Sr2ZnS2F2 (space group P-4m2) by DFT-LDA → lowest Γ-point phonon frequency excluding acoustic modes (imaginary reported as negative) 99.59 1/cm
Nb<sub>2</sub>TiPtS<sub>8</sub> (space group #156), +2.4% equibiaxial strain in (0001) by rVV10 (remark: without LO-TO splitting) → highest phonon wavenumber at q = 0 (without LO–TO splitting) 356 1/cm
BaAgBi (space group P-6m2) by MS-PBEl → calculated energy band gap 0.0 eV
ordered ZnS<sub>0.5</sub>Se<sub>0.25</sub>Te<sub>0.25</sub> (space group #8) by optB86b-vdW → reciprocal of the direction-averaged inverse hole effective mass 0.318 m_e
Ru<sub>2</sub>N (space group #194) by HSEsol → electronic density of states near the Fermi level (within about 0.2 eV) 0.691 states/eV per atom
ordered Sn<sub>0.5</sub>Si<sub>2.5</sub>C (space group #38) by GFN1-xTB (tight binding) (remark: doubtful: it relaxed to a cell whose proportions differ from the given one's by over 8%; without LO-TO splitting) → highest phonon wavenumber at q = 0 (without LO–TO splitting) 730 1/cm
ordered Sn<sub>0.9</sub>Si<sub>0.1</sub> (space group #160), +2% equibiaxial strain in (0001) by HSE06 hybrid DFT → V/N 35 Å^3/atom
K2FBr (space group R-3m) by evGW@r2SCAN → calculated energy band gap 7.9 eV
La2ScGa2 (space group Immm) by HSE06 hybrid DFT (remark: without LO-TO splitting) → highest phonon wavenumber at q = 0 (without LO–TO splitting) 203 1/cm
AlHg<sub>2</sub>CuSe<sub>4</sub> (space group #121) by PET-OMat-S (machine-learned potential) → K<sub>0</sub> 51 GPa
In2Ga3AlP6 (space group P3m1) by PET-MAD-S 1.6 (machine-learned potential) → single-crystal elastic constant C44 33.67 GPa, Voigt-Reuss-Hill Poisson ratio ν<sub>VRH</sub> 0.265, Vickers hardness H<sub>V</sub> from an empirical formula 6.211 GPa, polycrystalline longitudinal elastic wave velocity v<sub>l</sub> 5.614 km s⁻¹, transverse wave speed c<sub>T</sub> in a polycrystalline solid 3.173 km s⁻¹, Debye temperature from elastic constants 374.6 K
Hf<sub>3</sub>Te<sub>2</sub> (space group #139) by optPBE-vdW → lowest Γ-point phonon frequency excluding acoustic modes (imaginary reported as negative) 55.88 1/cm
GaInTe<sub>3</sub> (space group #36) by HSE06+D3(BJ) → calculated energy band gap 1.1 eV
Ga<sub>3</sub>In<sub>2</sub>BP<sub>6</sub> (space group #25), fixed In<sub>2</sub>Ga<sub>3</sub>BAs<sub>6</sub> cell by DFT (PBEsol) → lowest Γ-point phonon frequency excluding acoustic modes (imaginary reported as negative) 46.69 1/cm
ordered PbS<sub>0.2</sub>Se<sub>0.2</sub>Te<sub>0.6</sub> (space group #160) by DFT (PBEsol) → formation energy from the elements -0.4 eV per atom
PtCu<sub>3</sub> (space group #25) by MACE-MPA-0 (machine-learned potential) → V/N 13 Å^3/atom
InZnCuBa (space group #160) by HSE06 hybrid DFT → lowest Γ-point phonon frequency excluding acoustic modes (imaginary reported as negative) 47.52 1/cm
Zn<sub>2</sub>V<sub>2</sub>C (space group #166) by r2SCAN+D3(BJ)-ATM → formation energy from the elements -0.3 eV per atom
Mg3Zn2O5 (space group I4/mmm), at 6 GPa by r2SCAN meta-GGA → V/N 9 Å^3/atom
AuScSe<sub>2</sub> (space group #164) by r2SCAN meta-GGA → formation energy from the elements -1.1 eV per atom
Ti5Re3 (space group P4/mmm) by r2SCAN+SOC → electronic density of states near the Fermi level (within about 0.2 eV) 1.141 states/eV per atom
NiAs-type ScTe (space group P63/mmc) by PET-MAD-S 1.6 (machine-learned potential) → lowest Γ-point phonon frequency excluding acoustic modes (imaginary reported as negative) 118.7 1/cm
YAuCu (space group I4mm) by PET-OMAD-S (machine-learned potential) → K<sub>0</sub> 99 GPa
rubidium hexafluorotantalate(V) (RbTaF<sub>6</sub>) (space group #225) by TM → V/N 26 Å^3/atom
Sn4SSe2Te (space group Cmmm), on the lattice of Pb4SSe2Te by SevenNet-0 (machine-learned potential) → lowest Γ-point phonon frequency excluding acoustic modes (imaginary reported as negative) -92.31 1/cm
SnCdCuAgSeS<sub>3</sub> (space group #1) by PET-MAD-S 1.6 (machine-learned potential) → lowest Γ-point phonon frequency excluding acoustic modes (imaginary reported as negative) 37.52 1/cm
iridium(VI) oxide (IrO<sub>3</sub>) (space group #167) by MS-PBEl → electronic density of states near the Fermi level (within about 0.4 eV) 0.522 states/eV per atom
Ca2N2H (space group C2/c) by AM05 → V/N 15 Å^3/atom
AgPdY<sub>2</sub> (space group #123), +1% equibiaxial strain in (110) by HSE06 hybrid DFT → lowest Γ-point phonon frequency excluding acoustic modes (imaginary reported as negative) 75.82 1/cm
AgSr<sub>2</sub>LiO<sub>4</sub> (space group #123), -1.5% uniaxial strain parallel to [001] by HSEsol → lowest Γ-point phonon frequency excluding acoustic modes (imaginary reported as negative) 109.9 1/cm
AuMgBa<sub>2</sub> (space group #156) by SG4 (remark: doubtful: it includes the strain energy of another functional's geometry) → formation energy from the elements -0.3 eV per atom
AgAlSnTe4 (space group I-4) by BEEF-vdW → calculated energy band gap 0.7 eV